Simulation summary

Calculations on YSc2In3Te4S2 (space group C2) with MACE-MPA-0 (machine-learned potential) (remark: doubtful: the cell and its end members may not have kept one structure) yield an enthalpy of mixing ΔH_mix from the C2/m end members YSc2In3Te6 and YSc2In3S6 of 1.364 meV atom⁻¹.